* orthorhombic Al2ZnAu5 (space group Cmmm): rMS-RPBEl (remark: doubtful: it includes the strain energy of another functional's geometry) ΔE_f -0.33 eV/atom
* HfTi2SiC4 (space group P3m1): HSE (remark: doubtful: it includes the strain energy of another functional's geometry) ΔE_f -0.25 eV/atom
* cubic Li3Zn (space group Pm-3m): r²SCAN ΔE_f -0.06 eV/atom
* triclinic AgC2S2O6F6 (space group P-1): rVV10 ΔE_f -1.29 eV/atom
* K2LaAgI6 (space group P-3m1): HSE ΔE_f -1.45 eV/atom
* monoclinic TiGeSi (space group C2/m): OFR2 (remark: doubtful: it includes the strain energy of another functional's geometry) ΔE_f -0.27 eV/atom
* tetragonal ZnSrGeS4 (space group I-4): r²SCAN ΔE_f -1.20 eV/atom
* InGa4P5 (space group R3m): PET-OMat-S (machine-learned potential) ΔE_f -0.36 eV/atom
* monoclinic Hg3Cd2SSeTe3 (space group Cm): SevenNet-0 (machine-learned potential) ΔE_f -0.32 eV/atom
* monoclinic InCd2AgSe4 (space group Cm): GGA-PBEsol ΔE_f -0.45 eV/atom
* hexagonal La2TeS (space group P63/mmc): HSE ΔE_f -2.10 eV/atom
* hexagonal AgAu5 (space group P-62m): DFT-LDA ΔE_f -0.02 eV/atom
* orthorhombic Co2Fe2MnSc (space group Imm2): GGA-PBEsol ΔE_f -0.12 eV/atom
* monoclinic Sn2PtHfS8 (space group C2/m): r2SCAN+D3(BJ)-ATM+SOC (remark: doubtful: it includes the strain energy of another functional's geometry) ΔE_f -0.84 eV/atom
* monoclinic Al6PtCuRu4 (space group C2/m): HSE ΔE_f -0.96 eV/atom
* rhombohedral Ge3Te4 (space group R-3m): r2SCAN+rVV10 ΔE_f -0.03 eV/atom